First-principles data

Zn3IrCa2 in R-3m / DFT (r2SCAN) / ρλ product along the least favorable axis 14.4 ×10⁻¹⁶ Ω m²
Hg2P2Se6 in C2/c / r²SCAN+rVV10 / valence band DOS mass 2.1 m₀ / VB effective density of states at 300 K 7.6e+19 cm⁻³ / energy spacing of the two uppermost valence bands 0.00 eV
Li7N2H in R-3m / DFT (r2SCAN) / me* 0.46 m₀
Na3PuO4(OH)2 in Fdd2 / r²SCAN+U / mean Na Bader volume 8.8 Å³ / mean Pu Bader volume 13.4 Å³ / mean O Bader volume 17.6 Å³ / mean H Bader volume 2.4 Å³
GaAu3Ba2Ge4 in P-4m2 / DFT (r2SCAN) / lightness in the CIE L*a*b* color space 77 / CIE 1976 a* coordinate -1 / CIELAB b* (+ yellow, − blue) 3 / metric chroma C*ab 3
V3CrSe6 in P-1 / DFT (r2SCAN) / K/G 1.69 / compressional wave velocity 4.47 km/s / shear sound velocity 2.57 km/s / Debye sound velocity vD 2.85 km/s / Debye characteristic temperature 311 K / κ_min 0.72 W/mK
IrFePb2O8 in Cmmm / DFT (r2SCAN) / average volume per atom 12.3 Å3/atom
SnAg3 in Fm-3m / DFT (r2SCAN) / plasma energy 6.71 eV / vF,rms 12.2 ×10⁵ m/s / ρ0 × λ 13.5 ×10⁻¹⁶ Ω m²
LiSbO2 in P21/c / hybrid DFT (HSE06) / computed smallest direct gap 4.34 eV / bandgap calculated with spin–orbit coupling (SOC) 4.16 eV / computed minimum vertical band gap in the presence of SOC 4.33 eV
YSc2PdO in P4/mmm / DFT (r2SCAN) / real dielectric function ε1(633 nm) 2.2 / dielectric loss factor ε″ at 633 nm wavelength 13
Rh2FeHf3 in P4/mmm / DFT (r2SCAN) (remark: metallic, and in good metals electrons carry most of the heat) / K/G 3.12 / compressional wave velocity 4.33 km/s / shear sound velocity 2.05 km/s / Debye sound velocity vD 2.31 km/s / Debye characteristic temperature 268 K / κ_min 0.72 W/mK
MnSr2Ge2O7 in P-421m / r²SCAN+U / K/G 2.65 / compressional wave velocity 5.23 km/s / shear sound velocity 2.62 km/s / Debye sound velocity vD 2.94 km/s / Debye characteristic temperature 353 K / κ_min 0.95 W/mK